Computed values

At the r2SCAN meta-GGA level, monoclinic Cs2K3PuO6 [C2/m, No. 12] shows a hole eff. mass (b direction) of 4.6 mₑ, a hole effective mass at 9° from the a* axis of 6.3 mₑ and a hole effective mass at 9 degrees from the crystallographic c direction of 17 mₑ.